Computed values

crystal, symmetry, method, energy difference ΔE with respect to the Pm arrangement having 46% dissimilar-atom pairs [meV/atom]
CaCd2O4Zn, P1, DFT (PBE), 3.708